Calculated properties

We ran LDA on Ni2Sn2Sb (nickel tin antimonide) in P-1 and found that its N(E) within ~0.4 eV of EF is 0.452 states/eV per atom.
We ran PET-MAD-S 1.6 (machine-learned potential) on a neutral missing Tl atom (V(Tl)) (site 2 of 2) in intermetallic Mg2Tl in P31m (magnesium-rich, 54 atoms/cell) and found that its defect formation enthalpy ΔHf is 0.91 eV.
We ran HISS on a Ge-on-Ga substitution (Ge(Ga)) in intermetallic CaPtPdGa2 in I-4m2 (1 in every 10 substituted) and found that its N(E) within ~0.4 eV of EF is 0.376 states/eV per atom.
When a neutral Mg-on-Al antisite (Mg(Al)) in Mg2Al2Se3Te2 in P-3m1 (63 atoms per supercell, pure elements as reference) is calculated with r2SCAN (remark: doubtful: it includes the strain energy of another functional's geometry), the defect formation enthalpy ΔHf is 0.50 eV.
When a Pb-on-Nb substitution (Pb(Nb)) in D022 NbAl3 (1 in every 9 substituted) is calculated with PBEsol+DMFT, the maximum long-time d-shell magnetic moment in the paramagnetic phase is 0.044 μ_B and the maximum instantaneous local moment of a d shell is 1.723 μ_B.
When intermetallic IrCo3Ni2 (11-20) in P3m1 (3.8 Å thick film) is calculated with PET-OMat-S (machine-learned potential), the surface energy σ is 2.48 J m-2.
When intermetallic Rh4NiIn5 in P4/mmm is calculated with MACE-MPA-0 (machine-learned potential), the modulus of rigidity (Hill average) is 43.76 GPa, the E_Hill is 118.6 GPa, the elastic stiffness coefficient c11 is 165.0 GPa, the elastic stiffness coefficient c12 is 122.8 GPa, the elastic stiffness coefficient c13 is 122.7 GPa and the elastic stiffness coefficient c33 is 164.1 GPa.
We ran LDA on a neutral missing Al atom (V(Al)) in Al2S2Se in I41md (supercell of 40 atoms) and found that its cell spin magnetic moment is 1.001 μ_B and its maximum local spin moment is 0.265 μ_B.
When Sc2Co12P7 (scandium cobalt phosphide) in P-6 is calculated with PBEsol (remark: doubtful: the average over energy may be far from the value at the Fermi level itself, and can even change the other way), the N(E) within ~0.4 eV of EF is 0.692 states/eV per atom and the near-EF spin polarization is -6.69 %.
When Zr4TaNbSi4 (zirconium tantalum niobium silicide) in P4/m is calculated with PBEsol, the N(E) within ~0.4 eV of EF is 0.475 states/eV per atom, the modulus of rigidity (Hill average) is 112.8 GPa, the E_Hill is 275.8 GPa, the maximum zone-centre phonon frequency ω_max of the modelled cell is 440.8 cm^-1, the mixing energy relative to Zr2TaSi2 and Zr2NbSi2 in the P4/mbm structure is -0.291 meV atom⁻¹ and the Poisson's ratio (Voigt–Reuss–Hill average) is 0.222.
When Mg6VCrO8 in P4/mmm is calculated with HSE12s, the maximum local spin moment is 3.412 μ_B.
When Sr2AsI (11-20) in R-3m (4.6 Å thick film) is calculated with EV93, the VBM depth below vacuum is 3.27 eV.